compound, symmetry, case, functional, remark, result
IGZO, P2/m, "selenium-for-oxygen substitution, cation-ordered model, O sublattice site surrounded by 2 Ga + 2 Zn at 2.03 Å on average, spin moment 1 μB at charge +3 and 0 μB at charge +2, higher-energy local minimum at charge +3", HSE06 + one-dimensional multiphonon theory, "one charge is never the lowest (negative U); one charge would lose its carrier to a band; other routes probably dominate; such values missed their lab check badly, and real capture can be far faster", direct multiphonon capture cross-section at 300 K (electron capture at charge +3) 2.9e-21 cm²; direct multiphonon capture cross-section at 150 K (electron capture at charge +3) 1.2e-23 cm²; direct multiphonon capture cross-section at 450 K (electron capture at charge +3) 9.9e-20 cm²; direct multiphonon capture coefficient at 300 K (electron capture at charge +3) 6.8e-14 cm³/s; activation energy of the capture cross-section near 300 K (electron capture at charge +3) 0.23 eV
5-layer stack of WS2 in AbA BcB CaC BcB AbA stacking, -, "stacking sequence read from the bottom up, capital letters denote anions", HSE06-D3(BJ) on r2SCAN+rVV10 geometries, not checked against measurements, electrostatic potential step (vacuum above minus below) 0.0 mV; out-of-plane 2D polarization (positive upward) 0.000 pC/m
gas-phase dissociation GeMeBr2 → GeMeBr + Br, -, -, B2GP-PLYP-D3(BJ)//ωB97X-D3(BJ), not checked against measurements, bond dissociation energy at 0 K 2.08 eV
"La,Ga-codoped t-Hf0.5Zr0.5O2 (P42/nmc) with 6.25% La and 6.25% Ga on the cation sublattice and 3.12% of O sites vacant for charge compensation", -, "stress-free, Hf14Zr14La2Ga2O62 SQS supercell, one configuration", r²SCAN, "not checked against measurements; the tetragonal cell is distorted, and is tetragonal only on average; the cell is held, and may deform if free", mean optical permittivity 4.78
first transition state in the aqueous cleavage of the Ge-H bond of GeH3-H by OH⁻, -, "3 further explicit waters, etchant at 1 mol/L, associative path; at this point: Ge-O forms", ωB97M-V/SMD//B3LYP-D4, -, Ge-H Wiberg bond order (bond to the leaving group) 0.78; intrinsic atomic orbital charge on the central Ge 0.47 e; intrinsic atomic orbital charge on the leaving H -0.25 e; Ge-O Wiberg bond order (forming bond) 0.26
isolated neutral Xe–Ir diatomic system, -, "spin treatment: unrestricted, state: lowest found", scalar-relativistic r2SCAN, -, expectation value of S² (1.5 Å apart) 0.76; expectation value of S² (1.6 Å apart) 0.76; expectation value of S² (1.8 Å apart) 0.77; expectation value of S² (2 Å apart) 0.75; expectation value of S² (2.2 Å apart) 0.76; expectation value of S² (2.4 Å apart) 0.79
Σ43 (335)[1-10] symmetric tilt grain boundary in diamond-cubic C, -, -, HSE, not checked against measurements, grain boundary energy 2.197 J/m²
densified amorphous SiO2, -, "one Ne atom, at one cell's bottleneck, in a ring of 7 Si and 7 O atoms, centred 2.06 Å from the nearest atom of the undisturbed glass, closest contact Ne to O 2.30 Å, at the transition state", r2SCAN+rVV10, the glass is a bond-switching model, Bader charge of Ne -0.04 e; largest displacement of an atom of the glass 0.31 Å; strain energy of the glass 0.29 eV
M-phase (P21/c) Hf0.5Zr0.5O2 (011) film with 5 layers of metal ions and vacuum on both sides, -, "alternating Hf/Zr atomic layers, clean surfaces", one-shot HSE06 on r2SCAN+rVV10 orbitals and geometries, not checked against measurements; the k-mesh can miss a band edge, ionisation energy (face with the higher vacuum level) 7.24 eV; ionisation energy (face with the lower vacuum level) 6.85 eV; electron affinity (face with the higher vacuum level) 2.07 eV; electron affinity (face with the lower vacuum level) 1.67 eV; theoretical band gap (counting any surface states) 5.2 eV
dissociation of adsorbed Mo(CH3)Cl into adsorbed Mo(CH3) and Cl on Mo(321), -, -, RPBE//rev-vdW-DF2, -, activation barrier from the adsorbed reactant 0.03 eV
the reaction Mo(OH)Cl4* → MoCl4* + OH* on Si-terminated Mo3Si(110), -, -, RPBE//rev-vdW-DF2, -, activation barrier from the adsorbed reactant 0.23 eV
amorphous ternary oxide containing gallium and zinc in a mole ratio of 2 to 1, -, "O atom (bonded to 2 Ga and 1 Zn at 1.80 to 2.02 Å), pristine structure from quench run 2", r2SCAN with semicore states, such values missed their lab check; a learned potential made the glass, quadrupole coupling C_Q of ¹⁷O -4.85 MHz
amorphous In-Ga-Zn oxide (In:Ga:Zn = 4:2:3), -, "O atom (neighbours Zn at 1.94 Å (which has 4 O), In at 2.05 Å (5 O), In at 2.16 Å (5 O)), defect-free, quenched sample 1, 1 eV broadening, energy scale calibrated to ZnO's measured peak", LAK with a full core hole on r2SCAN geometries, not checked against measurements; a learned potential made the glass, peak cross-section of the O K-edge absorption (1st of 4 peaks) 0.97 Mb; peak cross-section of the O K-edge absorption (2nd of 4 peaks) 0.85 Mb; peak cross-section of the O K-edge absorption (3rd of 4 peaks) 0.68 Mb; peak cross-section of the O K-edge absorption (4th of 4 peaks) 0.41 Mb
gaseous benzotriazole, -, "C atom (bonded to H and 2 C; C-C 1.38 to 1.41 Å; the lower in binding energy of 2 such), free gas-phase molecule", HSE06 ΔSCF on r2SCAN+rVV10 geometries, -, "core-level C 1s binding energy (from the vacuum level, calibrated to one measured line) 290.52 eV; core-level C 1s binding-energy shift (relative to C bonded to 4 H in gaseous CH4) -0.32 eV"
"a 2-atom W cluster on a free monolayer of MoS2, with one top S in 16 missing", -, "lowest form found, unreacted with the surface", GGA-PBEsol, the same calculation in r2SCAN+rVV10 missed its lab check; each separated part has a vacancy of its own; rests on an intact structure that is metastable against reacting with the surface; the flat form isn't level, binding energy per atom against isolated adatoms (positive if bound) 0.35 eV; energy to detach one atom as an isolated adatom 0.70 eV
gaseous CF3OCH3, -, name: methyl trifluoromethyl ether, r2SCAN-D4//ωB97X-D3(BJ), -, adiabatic ionization energy 11.03 eV
4-layer stack of InSe in AbbA BccB CbbC AccA stacking, -, "stacking sequence read from the bottom up, capital letters denote anions", rev-vdW-DF2, not checked against measurements, lattice constant (fixed at the lone layer's) 4.035 Å; interlayer binding energy (per interface) 15.75 meV/Å²; electrostatic potential step (vacuum above minus below) 0.0 mV; out-of-plane 2D polarization (positive upward) 0.000 pC/m
H2* + Br* → HBr* + H* on the aluminum-terminated (110) surface of Al3Ta, -, -, harmonic transition-state theory on r2SCAN+rVV10//rev-vdW-DF2, the same calculation in rev-vdW-DF2 missed its lab check on barriers, "log10 of the forward rate constant in s⁻¹ (200 °C, per site at unit coverages) -6.1; log10 of the forward rate constant in s⁻¹ (300 °C, per site at unit coverages) -3.3; log10 of the forward rate constant in s⁻¹ (400 °C, per site at unit coverages) -1.3; log10 of the backward rate constant in s⁻¹ (300 °C, per site at unit coverages) 12.4"
"atomic Cl adsorbed on hydroxylated tetragonal SrTiO3(001), SrO-ended, with 3.3 OH that bridge two Sr and 3.3 lattice OH per nm²", -, θ = 0.83 nm⁻², r2SCAN+rVV10, "not checked against measurements; the real surface's reconstruction is left out; the surface is metastable, as it has a lower form; a bond of the surface opens", adsorption energy (negative if bound) -1.86 eV; adsorption energy (against half a free Cl2 molecule) -0.55 eV
Pca2₁ Hf0.5Zr0.5O2 with La on 6.25% and Ta on 6.25% of the cation sites, -, "(001) film, -2% biaxial strain, Hf14Zr14La2Ta2O64 SQS cell, single domain, axis 1 = long axis, axis 3 ∥ P (fluorite reference)", r2SCAN+rVV10, not checked against measurements, elastic constant C44 90 GPa; elastic constant C55 95 GPa; elastic constant C66 141 GPa
reaction IrF3(OH)(g) → IrF2(OH)(g) + F(g), -, -, ωB97M-V//ωB97X-D3(BJ), not checked against measurements, bond dissociation energy at 0 K 3.68 eV
"NH2 adsorbed on Si0.5Ge0.5(100), with OH on each dimer's Si and H on its Ge, on alternate sides of the row", -, "coverage 0.82 per nm², reacted: NH3 (with H from the surface, unbound)", rev-vdW-DF2//r2SCAN+rVV10, not checked against measurements; one random arrangement of the alloy; other products may be lower, reactive adsorption energy from the gas (negative if exothermic) -2.50 eV
(001) slab of ZrO2 in the monoclinic P21/c phase between shorted Ru(0001) capacitor plates, -, "8 cation planes thick, clamped to the polar phase's lattice, twofold axis a along the polar phase's long axis, hcp Ru strained to fit the film, abrupt single-domain model, planes counted from an interface, mean of both sides", r2SCAN+rVV10, not checked against measurements; the electrode is strained by up to 5.5%, density of states at the Fermi level in cation plane 1 0.10 per eV per cation; density of states at the Fermi level in cation plane 2 0.00355 per eV per cation; density of states at the Fermi level in cation plane 3 0.000225 per eV per cation; density of states at the Fermi level in cation plane 4 1.2e-05 per eV per cation
"bare Si(100), with buckled dimers (p(2×2))", -, "surface Si atom (bonded to 3 Si, and to Ga of the adsorbate; 0.4 Å below the adsorbate-free surface's top heavy atom) beside intact adsorbed GaCl3, coverage 0.85 per nm²", PBEsol ΔSCF on r2SCAN+rVV10 geometries, "its lab check passed, but had no case like this; partly dissociated, with a bond stretched by over 18%; at best metastable, as a reacted form is lower", "core-level Si 2p3/2 binding energy (from the vacuum level of the adsorbate-free surface, calibrated to one measured line) 104.83 eV; core-level Si 2p3/2 binding-energy shift (relative to the substrate's own line) 0.49 eV"